Q: What does PBE+D3(BJ) give for monoclinic ordered Hf0.5Ti0.5F4 (space group P2, monoclinic)?
A: The computed band gap is 4.63 eV.

Q: What does HSE give for HfZrN2 (space group P4/mmm)?
A: The computed band gap is 0.00 eV.

Q: What does PBE0 give for trigonal TlInN2 (space group P3m1, trigonal) ((10-10) in-plane biaxial strain of +1%)?
A: The computed lowest direct bandgap is 0.848 eV.

Q: What does LAK give for Hf2Zr3O10 (space group R-3m) (-2% uniaxial strain along [0001])?
A: The conduction-band effective mass is 1.05 mₑ.

Task: estimate the GGA-PBE result for rhombohedral BiMnO3 (space group R3, rhombohedral) (remark: not the ground state; doubtful: the cells may differ in a second way, such as a distortion that only some of them made, so their differences needn't come from the stated change).
Answer: magnetic moment 0.20 μB/atom
Experimentally, BiMnO3 (phase not stated) has a saturation moment per atom of 0.72 μB (bulk, low temperature, per perovskite unit cell).

Q: What does LDA give for monoclinic CrTiCN (space group Cm, monoclinic)?
A: The magnetic moment is 0.00 μB/atom.

Task: estimate the GGA-PBEsol result for Ti2CuAl (space group Pmmm) (+3% shear strain between [001] and [100]).
Answer: density of electronic states g(E) within roughly 0.2 eV on either side of the Fermi level 0.965 states/eV per atom, E_strained − E_unstrained 1.844 meV per atom and shear stress τ 1.307 GPa

Task: estimate the optB88-vdW result for Hf2Rh (space group I4/mcm).
Answer: lowest optical phonon frequency at Γ (imaginary shown as negative) 81.79 1/cm

Task: estimate the PET-OMat-S (machine-learned potential) result for tetragonal Ag4SrSe2I2 (space group P4/mmm, tetragonal).
Answer: E_f -0.59 eV atom⁻¹

Q: What does GGA-PBE give for hexagonal WC (space group P-6m2) (-1% biaxial strain in the (0001) plane) (remark: without LO-TO splitting)?
A: The top zone-centre optical mode is 613 1/cm.

Q: What does PBE+D3(BJ) give for trigonal Mo3ReS4Se4 (space group P3m1, trigonal)?
A: The density of electronic states g(E) within roughly 0.4 eV on either side of the Fermi level is 0.238 states/eV per atom, the spin polarization P close to the Fermi level is 18.09 % and the highest spin moment of any atom is 0.384 μB.

Q: What does GGA-PBE give for tetragonal Ga2AlAs3 (space group P-4m2, tetragonal) (ordered P-4m2 structure with 22% unlike-atom pairs) (remark: doubtful: it includes the strain energy of another functional's geometry)?
A: The E_f is -0.39 eV atom⁻¹.

Q: What does SevenNet-0 (machine-learned potential) give for orthorhombic NbWO5 (space group Amm2, orthorhombic) ((001) in-plane biaxial strain of -1.2%)?
A: The cell volume per atom is 14.0 Å^3/atom.

Q: What does PET-OMat-S (machine-learned potential) give for CeFeCoGe2 (space group I-4m2)?
A: The C44 is 76.68 GPa.

Task: estimate the GGA-PBEsol result for trigonal ordered Si0.125Ge0.875 (space group P3m1, trigonal) (remark: without LO-TO splitting).
Answer: top zone-centre optical mode 389 1/cm

Task: estimate the vdW-DF2 result for rhombohedral GeTiO3 (space group R-3, rhombohedral).
Answer: cell volume per atom 15.1 Å^3/atom

Task: estimate the PBE+D3(BJ) result for W2Mo2S7Se (space group Cm) (remark: doubtful).
Answer: conduction-band effective mass 0.54 mₑ

Q: What does PBE+U give for K3Ca2VO6 (space group Fddd)?
A: The cell volume per atom is 14.5 Å^3/atom.

Task: estimate the GGA-PBEsol result for TaVCSi (space group R3m).
Answer: density of electronic states g(E) within roughly 0.2 eV on either side of the Fermi level 0.896 states/eV per atom and Fermi-surface average of vF 3.494 10⁵ m/s

Task: estimate the PET-OMat-S (machine-learned potential) result for orthorhombic ScFeRh (space group Imma, orthorhombic) (remark: without LO-TO splitting).
Answer: top zone-centre optical mode 314 1/cm

Task: estimate the r²SCAN result for cubic ordered Ba0.75Ca0.25Br2 (space group Pm-3m, cubic).
Answer: computed band gap 4.36 eV

Q: What does PET-OMat-S (machine-learned potential) give for a two-dimensional crystal of ordered SnS1.5Se0.5 (biaxial in-plane strain ε = +1%)?
A: The E_strained − E_unstrained is 1.979 meV per atom and the mean in-plane 2D stress (positive = tensile) is 0.766 N/m.

Q: What does PW91 give for trigonal Pb3SnTi2O9 (space group P-3m1, trigonal) (remark: doubtful: it includes the strain energy of another functional's geometry)?
A: The E_f is -2.00 eV atom⁻¹.

Task: estimate the GGA-PBE result for HfZrNbN3 (space group Imm2) (+0.8% biaxial strain in the (001) plane).
Answer: lattice parameter a 3.220 angstrom, lattice constant b 4.534 angstrom, cell parameter along the c axis 9.561 angstrom, density ρ 9.627 g/cm3, avg. NN distance rNN 2.247 angstrom and distance from hafnium to the closest atom in its first coordination shell 2.222 angstrom